Simulation summary

Within r2SCAN+rVV10 with HSE06 band edges, HfSeS on HfSSe is found to have a CBM of HfSeS relative to HfSSe of 0.064 eV.

the scandium diboride (10−11)/barium(110) interface was studied in r2SCAN+rVV10, where its work of separation equals 1.59 J m-2, its work of adhesion (limited to the metal's work of cohesion) equals 0.80 J m-2, its θ_c equals 0 ° and its film–substrate separation equals 2.60 Å.

Sb in place of Si at the interface of NiSi2(110) on Si(110) (1.59×10¹⁴ per cm²) was studied in HSE06 hybrid DFT (remark: a nearly equal site gives another shift; an idealized interface; the same calculation in r2SCAN failed its lab check), where its E(Si site, interior of Si) − E(main interface site) equals 0.65 eV, its E_rel (substitutional, Si atomic layer 3, main interface site = 0) equals 0.34 eV, its energy for Si-site substitution in the second atomic layer of Si with respect to the main interfacial site equals 0.10 eV, its relative energy when substituting for Si in the first Si atomic layer (main interface site = 0) equals 0.00 eV and its energy difference ΔE (Si site in the bulk-like region of NiSi2 minus main interfacial site) equals 1.21 eV.

a-Nb0.8Hf0.2O2.4 deposited on 4H-SiC was studied in r2SCAN with hybrid band edges (remark: a learned potential made the glass), where its hole injection barrier equals 2.25 eV.

the ZnMgTe (Zn content 93.75%)/AlAsSb (Sb content 81.25%) heterojunction, strained to AlAs0.1875Sb0.8125 (110) was studied in HSE06+SOC (remark: this method failed a lab check: barrier for electrons), where its CBM of AlAs0.1875Sb0.8125 relative to Zn0.9375Mg0.0625Te equals -0.147 eV.

Within r2SCAN+rVV10 with HSE06 band edges, P63mc magnesium telluride (10-10)/Aea2 Si2CN4(100) is found to have a VBM of MgTe relative to Si2CN4 of 2.83 eV and a CBM of MgTe relative to Si2CN4 of 0.17 eV.

Within r2SCAN with hybrid band edges, a-Si0.9Al0.1O1.95 deposited on gallium nitride (remark: a learned potential made the glass) is found to have a hole injection barrier of 1.799 eV.

P63mc AlN(11-20) on Fm-3m Al(111) was studied in r2SCAN+rVV10 (remark: an idealized interface; this method failed its lab check), where its static (relaxed-ion) inverse interfacial capacitance equals -0.2 m²/F and its added EOT (electronic + ionic response) equals -0.1 Å.